With optB88-vdW, we obtain for CaB2SnO6 (space group R-3) (at 6 GPa) a mh* (harmonic average over directions) of 2.880 m_0.